## ZrMoN2 (P-3m1), +1% uniaxial strain along [1-100]
PBE results
density of states within about 0.2 eV of the Fermi energy: 0.346 states/eV per atom
average electron speed at the Fermi level: 3.401 10⁵ m/s
E(ε) − E(0): 1.222 meV per atom
tension-positive uniaxial stress: 3.652 GPa

## ordered Ti0.5Hf0.5 (Pmm2, no. 25), lattice parameters set to TiNb values
PBEsol results
density of states within about 0.2 eV of the Fermi energy: 1.106 states/eV per atom

## Zr2V3N5 (R-3m, no. 166), lattice parameters set to Zr2Nb3N5 values
PBEsol results
remark: doubtful
density of states within about 0.2 eV of the Fermi energy: 0.910 states/eV per atom
spin polarization near the Fermi level: 18.33 %
maximum spin magnetic moment on a single atom: 1.069 μB

## LaGa2 (P6/mmm, no. 191)
PBEsol results
density of states within about 0.2 eV of the Fermi energy: 0.569 states/eV per atom
average electron speed at the Fermi level: 4.471 10⁵ m/s

## ScTiAl2O6 (R3, no. 146)
PBEsol results
density of states within about 0.2 eV of the Fermi energy: 0.515 states/eV per atom
spin polarization near the Fermi level: 99.99 %
maximum spin magnetic moment on a single atom: 0.812 μB

## GeTiSe4 (Cmmm, no. 65)
LAK results
density of states within about 0.2 eV of the Fermi energy: 0.246 states/eV per atom

## NbWO4 (Cmmm, no. 65)
PBEsol results
density of states within about 0.2 eV of the Fermi energy: 0.499 states/eV per atom

## Ti4CN3 (Pmmm)
PBE results
density of states within about 0.2 eV of the Fermi energy: 0.391 states/eV per atom

## Ta2GaC MAX phase
PBE results
density of states within about 0.2 eV of the Fermi energy: 0.392 states/eV per atom

## titanium aluminide (P4/mmm, no. 123), lattice parameters set to MnAl values
PBE results
density of states within about 0.2 eV of the Fermi energy: 0.804 states/eV per atom
average electron speed at the Fermi level: 3.990 10⁵ m/s
free-carrier plasma energy averaged over all directions: 5.431 eV
unscreened plasma energy in the basal plane: 5.693 eV
Drude plasma energy ħω_p along the c axis: 4.863 eV
direction-averaged resistivity scaling figure of merit (ρ0λ): 7.520 10⁻¹⁶ Ω m²

## ordered Hf0.5Ti0.5B (P2_1/m, no. 11), -1% biaxial strain parallel to (001)
SCAN results
density of states within about 0.2 eV of the Fermi energy: 0.462 states/eV per atom

## AgCuSn (I4mm, no. 107), 16 GPa
PBEsol results
density of states within about 0.2 eV of the Fermi energy: 0.241 states/eV per atom
average electron speed at the Fermi level: 11.02 10⁵ m/s